DFT results

NiPtZn$_2$ (Pmmm, no. 47) by r²SCAN => mass density 12.35 g/cm³, formation energy with respect to competing phases 20 meV atom⁻¹, cohesive energy per atom 3.75 eV per atom, DOS at E$_F$ 0.23 per eV per atom
Y$_4$PtTe$_3$ (Pm$\bar{3}$m, no. 221) by r2SCAN+rVV10 => net spin moment 0.2 μB per atom